With PET-OMAD-S (machine-learned potential), we obtain for the Ti-Ta-W compound TiTa2W3 (Cmm2) (remark: without LO-TO splitting) a highest optical phonon frequency at Γ of 212 cm⁻¹.
With r2SCAN+D3(BJ), we obtain for ZrTi2Se6 (R-3) (+4.5% biaxial strain in the (0001) plane) an out-of-plane strain normal to (0001) of -2.509 %.
Calculations on ordered Cd0.8Zn0.2Te (I-4m2) with N12 yield a lowest optical-branch frequency at the BZ center (negative for an imaginary mode) of 25.36 cm⁻¹.
Calculations on BaCuAlSi2 (I-4m2) with MACE-MPA-0 (machine-learned potential) (remark: without LO-TO splitting) yield a highest optical phonon frequency at Γ of 325 cm⁻¹.